First-principles data

V4Co5Sb5 [I-4] was studied in PBE0, where its calculated largest Eg near the Fermi energy equals 2.018 eV and its calculated occupied-unoccupied gap equals 2.018 eV.
The (100) surface plane of SnSeTe [C2/m] (film thickness 17.5 Å) was studied in HSE06, where its calculated Eg equals 0.0 eV.
Ru3RhAl4 [I4/mmm] was studied in r²SCAN+SOC, where its mean density of states in a window of roughly ±0.4 eV centred on EF equals 0.575 states/eV per atom.
Within HSE12+SOC, the (110) surface of Al2AsBi [I-42d] (10.6 Å film) is found to have an E_vac − E_VBM of 5.0 eV.
The (100) surface plane of K2TlPO4 [Imm2] (film thickness 8.5 Å) was studied in r²SCAN+D4, where its E_vac − E_VBM equals 5.4 eV.
A neutral Al-site vacancy (V_Al) in Al2B5N7 [Cm] (70-atom supercell, referenced to the pure elements) was studied in r²SCAN+rVV10, where its E_form equals 8.0 eV.
Within PBEsol, a neutral Nb-site vacancy (V_Nb) (next to 1 Ga, 2 Nb and 3 Sn) in Nb10Ga3Sn3 [P1] (simulation box of 32 atoms) is found to have a mean density of states in a window of roughly ±0.4 eV centred on EF of 0.650 states/eV per atom.
Within HSE06, CdZn3STe3 [Amm2] is found to have a mean atomic volume of 28 Å^3/atom.
Within r2SCAN, a Li dopant on a Fe site (Li_Fe) in L10 NiFe (1/16 substitution) is found to have a cell length a of 2.526 Å, a length of lattice vector c of 3.495 Å, a ⟨d⟩ from the doped site to its 12 NNs of 2.505 Å and a relative change in mean atomic volume of -0.129 %.
A (100)-oriented slab of ordered Hf0.8Ti0.2C (approximately 7 Å thick, {310} in cubic notation, with germanium replacing the outermost carbon) was studied in PBEsol, where its average distance from each atom to its closest neighbor equals 2.139 Å, its thickness excluding van der Waals radii equals 7.113 Å and its separation between a replacement atom and the closest atom in the rest of the thin film equals 2.030 Å.
Within PBEsol, alpha-Fe2O3 (remark: doubtful: the run may have ended in a false, metastable or unconverged electronic or spin state) is found to have a ΔHf of -1.3 eV atom⁻¹. In experiments on Fe2O3 (R-3c), the formation enthalpy is -824.2 kJ/mol (α, 298 K).
The (010) surface plane of Mg3LaY2Ir3 [Amm2] (film thickness 12.5 Å) was studied in r²SCAN+SOC, where its mean density of states in a window of roughly ±0.2 eV centred on EF equals 0.427 states/eV per atom.
Within r2SCAN, PbSn5Se6 [C2/m] is found to have a minimum nearest-neighbour distance of 2.978 Å.
A Lu dopant on a Mg site (Lu_Mg) in ilmenite-type MgGeO3 (1/8 substitution) was studied in rev-vdW-DF2 (remark: doubtful: it includes the strain energy of another functional's geometry), where its ΔE_sub equals -0.2 eV.
Within BEEF-vdW, a neutral Y-site vacancy (V_Y) (next to 3 Ge, 2 Se and 1 Te) in Y6Ge3Se2Te [C2/m] (36-atom supercell, referenced to the pure elements) (remark: doubtful: it includes the strain energy of another functional's geometry) is found to have an E_form of 4.2 eV.
Within r²SCAN+rVV10, a neutral Fe-site vacancy (V_Fe) (site 1 of 2) in ZnFePO5 [P-1] (simulation box of 32 atoms) is found to have a total spin magnetic moment of the cell of 4 μ_B and a maximum local spin moment of 3.276 μ_B.
Within r2SCAN, the (10-10) surface plane of NiAuSn6 [R-3] (film thickness 3.7 Å) is found to have an average distance from each atom to its closest neighbor of 2.618 Å, a slab thickness between the outermost nuclei of 2.819 Å and a minimum nearest-neighbour distance of 2.485 Å.
Within HSE06, Na2LiRhH6 [Fm-3m] is found to have a mean atomic volume of 9 Å^3/atom.
Within r²SCAN+rVV10, Ti2MnS6 [C2/m] is found to have a maximum local spin moment of 3.046 μ_B.
Within r2SCAN, the (0001) surface plane of Zn4Al [R-3m] (film thickness 10.9 Å) is found to have a surface energy of 0.7 J m-2.
In2Cu2Hf2Se5S [Pm] was studied in PBEsol, where its ΔHf equals -0.8 eV atom⁻¹.
Within PBEsol, Co2Pt2PdNi [P4mm] is found to have a cell length a of 2.659 Å and a length of lattice vector c of 10.87 Å.
The (110) surface of Sc2NiIn [P4/mmm] (9.0 Å film) was studied in r2SCAN, where its surface energy equals 1.2 J m-2.
An In dopant on a Cu site (In_Cu) in Pt2CuAl [P4/mmm] (dopant: In, 12.5%) was studied in r2SCAN, where its cell length a equals 3.986 Å, its length of lattice vector c equals 3.537 Å, its ⟨d⟩ from the doped site to its 12 NNs equals 2.789 Å and its relative change in mean atomic volume equals 2.156 %.